DFT results

AgAu2PS4 [I222] by r²SCAN and r²SCAN+rVV10 -> maximum electronic contribution to the Pockels coefficient 2.07 pm/V